Simulation summary

DFT-r2SCAN predicts that hexagonal CoIr₃ (P6̄m2) has a density of states within about 0.2 eV of the Fermi energy of 0.872 states/eV per atom, an average Fermi velocity of 4.784 10⁵ m/s, a DOS spin polarization near EF of 3.03 % and a largest local magnetic moment (spin contribution) of 2.111 μB.

DFT-HSE06 gives the (100) surface of Pd2InSb (P21/c) (7.9 Å film) (remark: doubtful) a density of states within about 0.2 eV of the Fermi energy of 0.377 states/eV per atom.